When the gas-phase electron–WF₄Cl₂ collision process yielding the WF₄Cl⁺ fragment ion, a neutral Cl atom and 2 free electrons is calculated with CCSD(T)//ωB97X-D3(BJ) (remark: not checked against measurements; some of this molecule's thresholds have a large triples correction), the thermochemical threshold E_th(0 K) is 11.77 eV.
We ran r2SCAN+rVV10 on the reaction SiHCl3(g) → SiCl3* + H* (dissociative adsorption; SiCl3 goes to the Sn atom and H to the Ge atom) at the two atoms of one dimer (bare Ge and bare Sn) on otherwise H-covered Ge(001) with a (2×1) reconstruction (2.56 nm² surface cell) and found that its TS distance between the Si and Sn atoms that become bonded is 2.95 Å, its TS distance between the H and Ge atoms that become bonded is 1.74 Å, its TS bond length of the Si–H bond that is cleaved is 1.66 Å and its lower bound on ν‡ (imaginary mode, absolute value) is 84 cm⁻¹.
When the etch step HCl(g) → Cl (on 1 Zn) + H (on 1 S), with the surface's Zn-S parted (HCl splitting its H-Cl bond, starting over Zn and S) on bare zinc-blende ZnS(110) (1.22 nm² surface cell) is calculated with r2SCAN+rVV10 (remark: charges from the smooth valence density), the q_Bader(reacting Zn) at the TS is 0.98 e, the q_Bader(reacting S) at the TS is -0.83 e, the q_Bader(reacting Cl) at the TS is -0.53 e and the q_Bader(reacting H) at the TS is 0.29 e.
When aqueous Si-Ge scission with the HF/H₃O⁺ pair as the etchant (SiH₂(GeH₃)-GeH₃ cluster for SiGe) (1 M pre-complexed etchant, +3 explicit H2O, associative route) is calculated with ωB97M-V/SMD//B3LYP-D4 (remark: this method missed its lab check; no saddle was found, so a constrained structure stands in for it), the TS1 electronic energy relative to infinitely separated reactants (Si-F bond forming, H transferring) is 40.9 kJ/mol and the electronic energy change from the isolated reactants to transition state 2 (Si-Ge bond dissociation) is 72.2 kJ/mol.
We ran r2SCAN+rVV10 on the reaction TaCl5 → TaCl4* + Cl* (dissociative adsorption) on clean Rh(111) (0.99 nm² surface cell) (remark: this method missed its lab check on barriers; r2SCAN+rVV10's magnetism here may be an artefact) and found that its transition-state energy relative to the adsorbed state is 0.07 eV, its transition state energy with respect to the isolated reactants is -3.47 eV and its reverse activation energy is 0.48 eV.
When Mg-substituted 3C-SiC (F-43m) at a doping level of 1.5×10²¹ atoms/cm³ (3.12% of C lattice positions) (neutral dopant in a 3m configuration, repeated periodically, cell clamped at the dopant-free r2SCAN lattice) is calculated with DFT (r2SCAN) (remark: not checked against measurements; another form is close in energy, and other methods may prefer it), the dopant-induced linear strain normalized to dopant density is 3.86 Å^3 and the calculated lattice-strain component of ΔE_g upon doping is 0.011 eV.
We ran HSE06-D3//r2SCAN+rVV10 on dicobalt hexacarbonyl tert-butylacetylene adsorbed on bare β-Si3N4(0001) (coverage 0.67 per nm², reacted: split into Co2C12H9O6 (on N and Si) and H (on N), 1 C-H bond opened) (remark: not checked against measurements; the surface is metastable, as it has a lower form; other products may be lower) and found that its energy of reactive adsorption from the gas phase, negative for exothermic adsorption is -7.78 eV.
We ran DFT (r2SCAN) on zinc blende Al₀.₆₇Sc₀.₃₃N co-doped with 2.08% Ca and 2.08% Ti on the cation sites (relaxed lattice parameters and positions (zero stress), one Al₃₀Sc₁₆TiCaN₄₈ SQS, no configurational averaging) (remark: not checked against measurements) and found that its energy relative to the wurtzite-type (B4) structure is 116.7 meV per formula unit.